Simulation summary

crystal	system	method	remark	result
low-density a-InGaZnO4 model with ρ = 4.75 g·cm⁻³	O atom (bonded to 3 In at 2.08 to 2.12 Å), undefected host, quenched structure no. 6	r2SCAN with semicore states	such values missed their lab check; a learned potential made the glass	C_Q (e²qQ/h) of ¹⁷O 3.45 MHz
amorphous In-Zn oxide (In:Zn = 1:5)	O atom (bonded to 1 In and 3 Zn; 3.19 Å from the defect) at an O vacancy holding one H (charge +1; as H on metal; the missing O was bonded to 4 Zn; nearest metals Zn at 1.9 Å, Zn at 2.0 Å, Zn at 2.0 Å, Zn at 2.8 Å and Zn at 3.1 Å)	r2SCAN meta-GGA	such values missed their lab check; a learned potential made the glass	C_Q (e²qQ/h) of ¹⁷O -1.74 MHz; quadrupolar asymmetry parameter ηQ 0.62